With rev-vdW-DF2, we obtain for an antiparallel bilayer of MgBr2 on SnSe2 with AbC CbA stacking (stacking sequence read from the bottom up, capital letters denote anions, lattice-matched by strain) (remark: not checked against measurements; sensitive to the choice of valence shells) an E − E(AbC AcB) of 59.84 meV per unit cell and an interlayer spacing d (between the facing atomic planes) of 3.826 Å. With rev-vdW-DF2, we obtain for monolayer PtSSe on monolayer SnS2, S-Pt-Se from the bottom, in the stacking halfway between AbC AcB and AbC BaC (stacking sequence read from the bottom up, capital letters denote anions, lattice-matched by strain) (remark: not checked against measurements; sensitive to the choice of valence shells) an E − E(AbC AcB) of 16.76 meV per unit cell and an interlayer spacing d (between the facing atomic planes) of 2.986 Å. With optB86b-vdW, we obtain for an antiparallel bilayer of MgCl2 on PtSe2 with AbC CbA stacking (stacking sequence read from the bottom up, capital letters denote anions, lattice-matched by strain) (remark: not checked against measurements; sensitive to the choice of valence shells) an E − E(AbC AcB) of 55.82 meV per unit cell and an interlayer spacing d (between the facing atomic planes) of 3.734 Å. With rev-vdW-DF2, we obtain for a HfSSe (Se-Hf-S from the bottom) on SnS2 bilayer with the SnS2 layer on AbC and the HfSSe layer on CbA sites (stacking sequence read from the bottom up, capital letters denote anions, lattice-matched by strain) (remark: not checked against measurements; sensitive to the choice of valence shells) an E − E(AbC AcB) of 68.17 meV per unit cell and an interlayer spacing d (between the facing atomic planes) of 3.646 Å. Calculations on a PtSSe (Se-Pt-S from the bottom) on PtS2 bilayer with the PtS2 layer on AbC and the PtSSe layer on CbA sites (stacking sequence read from the bottom up, capital letters denote anions, lattice-matched by strain) with rev-vdW-DF2 (remark: not checked against measurements; sensitive to the choice of valence shells) yield an E − E(AbC AcB) of 112.39 meV per unit cell and an interlayer spacing d (between the facing atomic planes) of 3.709 Å. Calculations on a bilayer of ZrSSe (Se-Zr-S from the bottom) on SnSe2 in AbC BaC stacking (sites lettered from the bottom, anions in capitals, strained to a common lattice) with r²SCAN+rVV10 (remark: not checked against measurements) yield an E − E(AbC AcB) of -9.70 meV per unit cell, an interlayer spacing d (between the facing atomic planes) of 3.126 Å, a Δφ (electrostatic potential in vacuum, above minus below) of 3.3 mV, an ω_shear (rigid layers) of 15.8 cm⁻¹, an interlayer breathing frequency ωLB in the rigid-layer model of 30.3 cm⁻¹ and an interlayer charge transfer (electrons moved from the lower to the upper layer) of 1.57 ×10¹² cm⁻². With r²SCAN+rVV10, we obtain for monolayer PtSSe on monolayer HfS2, S-Pt-Se from the bottom, in the stacking halfway between AbC AcB and AbC BaC (stacking sequence read from the bottom up, capital letters denote anions, lattice-matched by strain) (remark: not checked against measurements) an E − E(AbC AcB) of 19.85 meV per unit cell, an interlayer spacing d (between the facing atomic planes) of 3.122 Å and a Δφ (electrostatic potential in vacuum, above minus below) of 651.6 mV. Calculations on CdCl2 on ZrSe2 in antiparallel stacking halfway between AbC AcB and AbC BaC (stacking sequence read from the bottom up, capital letters denote anions, lattice-matched by strain) with LDA (remark: not checked against measurements) yield an E − E(AbC AcB) of 18.76 meV per unit cell, an interlayer spacing d (between the facing atomic planes) of 3.053 Å and a Δφ (electrostatic potential in vacuum, above minus below) of 84.9 mV. With r²SCAN+rVV10, we obtain for a bilayer of HfSSe (S-Hf-Se from the bottom) on HfS2 in AbC CbA stacking (sites lettered from the bottom, anions in capitals, strained to a common lattice) (remark: not checked against measurements) an E − E(AbC AcB) of 61.89 meV per unit cell, an interlayer spacing d (between the facing atomic planes) of 3.593 Å and a Δφ (electrostatic potential in vacuum, above minus below) of -37.1 mV. Calculations on monolayer SnSSe on monolayer SnSe2, Se-Sn-S from the bottom, in the stacking halfway between AbC AcB and AbC BaC (stacking sequence read from the bottom up, capital letters denote anions, lattice-matched by strain) with optB86b-vdW (remark: not checked against measurements; sensitive to the choice of valence shells) yield an E − E(AbC AcB) of 26.30 meV per unit cell and an interlayer spacing d (between the facing atomic planes) of 3.114 Å. Calculations on an antiparallel bilayer of MgBr2 on ZrSe2 with its upper layer shifted 5/12 of the cell's long diagonal from AbC CbA stacking (sites lettered from the bottom, anions in capitals, strained to a common lattice, AbC AcB is at 1/3) with r²SCAN+rVV10 (remark: not checked against measurements) yield an E − E(AbC AcB) of 8.18 meV per unit cell, an interlayer spacing d (between the facing atomic planes) of 3.297 Å and a Δφ (electrostatic potential in vacuum, above minus below) of 114.9 mV. With HSE06-D3(BJ) on r²SCAN+rVV10 geometries, we obtain for an antiparallel bilayer of MgI2 midway between AbC AcB and AbC BaC stacking (sites lettered from the bottom, anions in capitals) (remark: not checked against measurements; sensitive to the layer spacing, which this method didn't relax) an E − E(AbC AcB) of 20.77 meV per unit cell.